* PtBeS2 in P42/mmc, carriers: both: PBEsol, with the gap widened to HSE06's electronic dielectric constant with a scissor shift to the HSE06 band gap 7.7, ε_static (E_g widened to the HSE06 value) 8.6
* Zn7MgSe8 in F-43m: PBEsol, with the gap widened to HSE06's electronic dielectric constant with a scissor shift to the HSE06 band gap 5.9, ε_static (E_g widened to the HSE06 value) 9.2
* zincblende BSb, carriers: electrons: PBEsol, with the gap widened to HSE06's electronic dielectric constant with a scissor shift to the HSE06 band gap 10.2, ε_static (E_g widened to the HSE06 value) 10.8
* 3C-SiC in F-43m: PBEsol, with the gap widened to HSE06's electronic dielectric constant with a scissor shift to the HSE06 band gap 6.3, ε_static (E_g widened to the HSE06 value) 9.6
* BeP2 in P21, carriers: electrons: PBEsol, with the gap widened to HSE06's electronic dielectric constant with a scissor shift to the HSE06 band gap 8.7, ε_static (E_g widened to the HSE06 value) 9.1
* Ga3InN4 in Pmn21: PBEsol, with the gap widened to HSE06's electronic dielectric constant with a scissor shift to the HSE06 band gap 5.6, ε_static (E_g widened to the HSE06 value) 10.6
* Be3CdSe4 in I-42m, carriers: holes: PBEsol, with the gap widened to HSE06's electronic dielectric constant with a scissor shift to the HSE06 band gap 5.8, ε_static (E_g widened to the HSE06 value) 8.4
* PdO2 in P-3m1, carriers: holes: PBEsol, with the gap widened to HSE06's electronic dielectric constant with a scissor shift to the HSE06 band gap 8.0, ε_static (E_g widened to the HSE06 value) 10.9